Calculations on trigonal VWP2 [P-3m1] with PET-OMat-S (machine-learned potential) yield a heat of formation of -0.6 eV per atom.
Calculations on Mg2CdZnTe4 [R3m] with HSE06 yield a heat of formation of -0.8 eV per atom.